PtPd4Bi in C2/m, no. 12 / r2SCAN+SOC / density of electronic states g(E) within roughly 0.4 eV on either side of the Fermi level 0.720 states/eV per atom
Ta2MoWN2 in P4mm, no. 99 / LAK / density of electronic states g(E) within roughly 0.4 eV on either side of the Fermi level 0.222 states/eV per atom
In2Al4N3P3 in Cm / HISS / density of electronic states g(E) within roughly 0.4 eV on either side of the Fermi level 0.036 states/eV per atom
Ta4Ni3 in Cmmm, no. 65, Ni_Ta⁰ center (14-fold site), supercell of 28 atoms / HISS / density of electronic states g(E) within roughly 0.4 eV on either side of the Fermi level 0.570 states/eV per atom